Simulation summary

Task: estimate the PBE0-D3(BJ) result for gaseous CoF2.
Answer: Co-F bond distance, center to ligand 1.731 Å, IAO net atomic charge on the central cobalt atom 1.41 e and QTAIM charge on the central Co 1.41 e